Calculated properties

- beta-Ge3N4(0001) surface (space group P63/m), 7.8 Å thick film: PBE+D3 valence band maximum below the vacuum level 5.95 eV
- orthorhombic Li2GeO3(100) surface (space group Cmc21), 4.8 Å thick film: DFT (PBEsol) valence band maximum below the vacuum level 6.09 eV